DFT results

PBEsol gives the (10-10) surface of LaNiZn in P-62m (12.3 Å film) a N(E) within ~0.2 eV of E$_F$ of 0.795 states/eV per atom.
LDA gives a (100)-oriented marcasite-type iron diselenide surface in Pnnm (t$_{film}$ = 11.8 Å) (remark: doubtful: it includes the strain energy of another functional's geometry) a specific surface energy of 1.92 J m-2.